Computed values

| crystal | space group | system | method | remark | result | measured |
|---|---|---|---|---|---|---|
| Co7GeTi4 | P-3m1 | (01-11) face | DFT (r2SCAN) | - | work function Φ 3.94 eV | - |
| SrAlSiN3 | Cc | - | r2SCAN+rVV10 | - | compression modulus 174 GPa | - |
| O40Ta7V7WZr | P1 | - | r2SCANh | - | D_calc 4.65 g cm⁻³; formation energy ΔE_cp relative to the most competing phases 30 meV per atom | - |
| CuTe | P-3m1 | - | RPBE | on (01−16) | PZC (RPBE) 0.16 V; RPBE electric double-layer capacitance 14.9 μF/cm² | - |
| Hf2Sn | Pnma | - | DFT (r2SCAN) | - | magnetic moment 0.00 μB per atom | - |
| Sc4Se3Sn | I4/mmm | - | r2SCAN+rVV10 | - | volume 21.5 A^3/atom | - |
| Mn3AlB4 | Pmmm | - | DFT (r2SCAN) | - | E_f -0.39 eV atom⁻¹ | - |
| Dy2Ir3Ga9 | Cmcm | (110) surface | RPBE | - | E_ads of CO (RPBE) -1.17 eV; E_ads of COOH (RPBE) -0.74 eV; DFT-RPBE adsorption energy of CO relative to that of COOH -0.43 eV | - |
| Ga2VO4(AsO4) | Amm2 | - | DFT (r2SCAN) | - | E_f -1.98 eV atom⁻¹ | - |
| Al20Mo9Zn7 | Fmmm | - | DFT (r2SCAN) | - | meta-GGA (r2SCAN) adsorption energy for *H -0.57 eV; meta-GGA (r2SCAN) adsorption energy for *N -1.27 eV; r2SCAN-calculated ΔΔE_ads(H − N) 0.70 eV | - |
| KO4Te2Ti5 | P4/mmm | - | DFT (r2SCAN) | - | volume 17.2 A^3/atom | - |
| Co2IrPd7 | P4/mmm | - | DFT (r2SCAN) | - | shear modulus μ 72 GPa; Young's modulus 193 GPa | - |
| Cu4S3 | P63/m | (10-11) surface | DFT (r2SCAN) | - | work function Φ 5.53 eV | - |
| As2GaIn | F-43m | - | hybrid DFT (HSE06) | - | computed direct band gap 0.50 eV; computed band gap in the presence of spin-orbit coupling 0.37 eV | Ga0.5In0.5As (alloy): band gap 0.8 eV (polycrystal, 100 K, direct, n = 5e16 to 2.5e18 cm-3, photoconductivity); Ga0.5In0.5As (alloy, F-43m): band gap 0.72 eV (polycrystal, 300 K, direct, n = 5e16 to 2.5e18 cm-3, photoconductivity) |
| TiTaAl2 | P4/mmm | (100) surface | learned potential, on a structure that it relaxed and DFT didn't | - | CO adsorption energy E_ads by machine-learned force field (MLFF-optimised geometry, not re-optimised with DFT) -1.64 eV | - |
| Ag8Ga7MnO8S7Se | P1 | - | DFT (r2SCAN) | - | shear modulus μ 15 GPa; Young's modulus 40 GPa | - |
| ThOs2P2 | P4/nmm | - | r2SCAN+rVV10 | - | E_f -0.89 eV atom⁻¹ | - |
| Al3BaSi | P4/mmm | - | DFT (r2SCAN) | - | surface energy of the most stable facet and termination 0.39 J/m²; work function of the most stable termination of the lowest-energy surface 2.14 eV | - |
| CuMg12Te16Zn3 | I-43m | - | r2SCAN+rVV10 | - | volume 31.9 A^3/atom | - |
| B2ReTa2 | Pmmn | - | DFT-PBEsol | - | D_calc 16.05 g cm⁻³; formation energy ΔE_cp relative to the most competing phases 73 meV per atom; total density of states (TDOS) at E_F 0.40 per eV per atom | - |
| Y5Os3 | P4/ncc | - | DFT (r2SCAN) | - | compression modulus 91 GPa | - |
| PbS4Sr3 | R-3m | substitutional P impurity at the S site | r2SCAN, against HSE06's band edges | - | E_A − E_V of the dopant 0.77 eV; trap depth of the deepest defect level, relative to the nearest band edge 0.77 eV | - |
| AlSi29C29N | Cm | - | the study of doping limits (r2SCAN, against HSE06's band edges) | - | n-type pinning energy below the CBM 0.79 eV; Fermi-level limit for hole doping, measured upward from the top of the valence band 0.75 eV; lower of the n-type and p-type doping limits 0.75 eV | - |
| Cu6GaO8 | Immm | (110) face | r2SCAN+U+rVV10 | may be polar | specific surface energy 0.98 J/m² | - |